PdNi5Te8 (F-43m) by r²SCAN → ρ 7.562 g cm⁻³, mean NN distance 2.537 angstrom, cell parameter a 10.77 angstrom, average distance from Te to its 4 nearest neighbors 2.569 angstrom
Sc2AgAuAl2 (P3) by r²SCAN → ρ 6.725 g cm⁻³, mean NN distance 2.725 angstrom, cell parameter a 7.362 angstrom, cell parameter along the c axis 7.081 angstrom, average distance from Au to its 9 nearest neighbors 2.792 angstrom, average distance from Ag to its 9 nearest neighbors 2.805 angstrom